According to HSE06, amorphous InGaZnO4 (cooled at 270 K/ps) (remark: a learned potential made the glass) has a share of the lowest empty state on In of 23 %, a share of the lowest empty state on Ga of 12 %, a share of the lowest empty state on Zn of 14 % and a share of the lowest empty state on O of 51 %.